First-principles data

Q: What does r²SCAN+rVV10 give for (2,4-dimethylpentadienyl)(ethylcyclopentadienyl)ruthenium adsorbed on amorphous SiO2 with 4.1 F per nm² (non-dissociative adsorption, θ = 0.69 nm⁻²) (remark: one small patch, and a learned potential made the glass; the surface is metastable, as it has a lower form)?
A: The total Bader charge summed over the adsorbate atoms, net of nuclear charge is 0.04 e and the change in vacuum level on adsorption is -0.19 eV.